DFT results

Cu3BiTe4 [P-43m]; r2SCAN-L; volume: 29.1 Å³/atom
NbRh2Co [P4/mmm]; SevenNet-0 (machine-learned potential) (remark: without LO-TO splitting); highest zone-center phonon frequency: 200 cm-1
iron (Fe) [Fm-3m]; r2SCAN; net magnetic moment: 2.82 μB/atom; vs experiment: Fe (bcc, Im-3m): saturation moment per atom = 2.2 μB (0 K)
Ba2MnNbO6 [Fm-3m], without spin polarization; r2SCAN; density of states within about 0.4 eV of the Fermi level: 0.619 states/eV per atom; energy relative to the ferromagnetic start: 1973 meV per Mn atom
Sc3CoGa3Ge2 [P-62m], +0.75% uniaxial strain along [1-100]; HSE12s; density of states within about 0.2 eV of the Fermi level: 0.207 states/eV per atom; energy relative to the unstrained cell: 0.473 meV/atom; uniaxial stress, positive in tension: 1.224 GPa
V8W [I4/mmm]; AM05; density of states within about 0.2 eV of the Fermi level: 1.496 states/eV per atom
CuAlF6 [R-3]; r2SCAN; lattice constant a: 4.786 Å; lattice constant c: 12.80 Å; density: 4.012 g/cm³; mean distance to the nearest neighbour: 1.818 Å
barium orthogermanate (Ba2GeO4) [Ama2]; HLE16; mean electron effective mass: 0.63 m_e